According to r2SCAN+rVV10//rev-vdW-DF2, Ru(dmbd)(CO)3 adsorbed on Ru(10-15) precovered with 1.2 dmbd per nm² (1.69 nm² cell, dmbd: 2,3-dimethylbutadiene) (remark: the same calculation in rev-vdW-DF2 missed its lab check on clean surfaces; an adsorbed state may be short-lived; it may split as it lands) has a change in adsorption energy relative to the clean surface (positive = weaker binding) of 0.84 eV.
At the RPBE//rev-vdW-DF2 level, Ir(C2H4)2(acac)* on Ir(211) with 6.6 pre-adsorbed CH3* per nm² (1.82 nm² cell, acac: acetylacetonate) (remark: the same calculation in rev-vdW-DF2 missed its lab check on clean surfaces; it may split as it lands; it binds differently on the clean surface) shows a change in adsorption energy relative to the clean surface (positive = weaker binding) of 0.87 eV.
At the RPBE//rev-vdW-DF2 level, MoCp2Cl2 adsorbed on Mo(110) precovered with 9.1 CO per nm² (A = 1.75 nm²) (remark: the same calculation in rev-vdW-DF2 missed its lab check on clean surfaces; an adsorbed state may be short-lived; it may split as it lands; it binds differently on the clean surface) shows a change in adsorption energy relative to the clean surface (positive = weaker binding) of 1.54 eV.